First-principles data

With DFT-r2SCAN, we obtain for amorphous W50B37Si8Ta5 (remark: a learned potential made the glass; this method failed its lab check) a total thermal conductivity (600 K) of 8.78 W/(m K).